Calculations on SnTiSr2O6 (No. 225) ((001)-plane biaxial strain: +2%, cell clamped out of plane) with PBEsol (remark: doubtful) yield a mean electron mass of 3.06 electron masses. Calculations on NaLiTaNbSe6 (R3) with PBEsol yield a volume of 22.6 Å³ per atom. Calculations on PdLi3 (Pm-3m) with r2SCAN+rVV10 yield a density of states within about 0.2 eV of the Fermi level of 0.302 states/eV per atom. Calculations on Na4Br3Cl (Pm-3m) with rev-vdW-DF2 yield a calculated smallest direct gap of 4.309 eV. With PBEsol, we obtain for In3PAs2 (No. 119) (-1.5% isotropic strain within the (001) plane) a volume of 26.9 Å³ per atom. With PBE, we obtain for ferroelectric orthorhombic HfO2 (-2% isotropic strain within the (001) plane) a lattice constant a of 5.162 Å, a lattice constant b of 4.947 Å, a lattice constant c of 5.143 Å, a density of 10.65 g/cm³, a mean distance to the nearest neighbour of 2.052 Å and a shortest distance from Hf to its first shell of neighbours of 2.021 Å. As measured, unstrained HfO2 (phase not stated) has a density of 10.2 g/cm³. Calculations on scheelite HfGeO4 (shear strain of +6.75% between the [100] and [001] directions) with PBEsol (remark: doubtful) yield a mean electron mass of 0.73 electron masses. With r2SCAN, we obtain for Ti6Nb2Si7Ge (No. 47) (under 4 GPa) a longest distance from Si to its first shell of neighbours of 2.924 Å and a change in volume of -3.025 %. Calculations on θ-TaN (No. 187) (+1.6% [1-100] uniaxial strain) with PBEsol yield a density of states within about 0.2 eV of the Fermi level of 0.032 states/eV per atom, an energy relative to the unstrained cell of 4.870 meV/atom and a uniaxial stress, positive in tension of 9.174 GPa. With r2SCAN+D3(BJ), we obtain for NbInSe2Te2 (No. 187) an energy of formation of -0.36 eV per atom. With MS2, we obtain for ZrGeSi2O8 (No. 12) (under 2 GPa) a volume of 9.4 Å³ per atom. With MEAM (force field), we obtain for α-Co (+1.6% isotropic strain within the (0001) plane) a lowest optical phonon at the zone centre (negative if imaginary) of 160.6 cm⁻¹. Calculations on an isolated sheet of In2Sb2STe5 with PBE yield a mean distance to the nearest neighbour of 2.839 Å, a height between the outermost atoms of 7.434 Å, a lattice constant a of 4.231 Å, a lattice constant b of 7.395 Å and a mean distance from the In site to its 6 nearest neighbours of 3.109 Å. Calculations on BaH2GeO4 (I-42d) (at 6 GPa) with PBEsol yield a volume of 11.7 Å³ per atom. With PBEsol, we obtain for an isolated sheet of BiSb3Te6 a calculated smallest direct gap of 0.902 eV. With PET-OMAD-S (machine-learned potential), we obtain for ZnHgMg2S4 (No. 99) (remark: doubtful: it relaxed to a cell whose proportions differ from the given one's by over 8%) an energy of formation of -0.86 eV per atom.